transition-state theory on r2SCAN+rVV10 (no better than guessing on published processes) predicts that the initial uptake of (1-ethyl-1,4-cyclohexadiene)(ethylbenzene)ruthenium with no inhibitor on clean (100) face of TiN versus amorphous Si$_3$N$_4$ carrying 4.3 NH$_2$ and 4.3 NH groups per square nanometer (precursor partial pressure 10 Pa) (remark: this method missed its lab check on sticking probabilities; first steps on ideal surfaces, not a film's selectivity; one patch of a glass that a learned potential made; the slab has a lower form; this approach missed its lab check on selectivity; uptake on Si3N4 is rough; uptake on TiN(100) may be too low) has a log10 of the uptake rate ratio, TiN(100) versus Si$_3$N$_4$, 250 °C of 7.9 and a log10 of the uptake rate ratio, TiN(100) versus Si$_3$N$_4$, 350 °C of 6.2.